- a rearranged form of bare C54-TiSi2(001), after adsorbing 11.5 F per nm², 1.57 nm² cell: r2SCAN+rVV10 (remark: a rebuilt layer, which a real surface needn't reach; from a provisional projection) mean ICOHP of the intact back bonds to Si, Ti before the modification (surface Ti bonded to 1 F of the added atoms) -1.64 eV, mean ICOHP of the intact back bonds to Si, Ti after the modification (surface Ti bonded to 1 F of the added atoms) -1.63 eV